When niobium replacing lithium in ferroelectric lithium tantalate is calculated with r²SCAN, the distance between Nb and its nearest neighbor O in the -2 charge state is 2.21 Å and the Nb off-site displacement, q = -2 is 0.40 Å.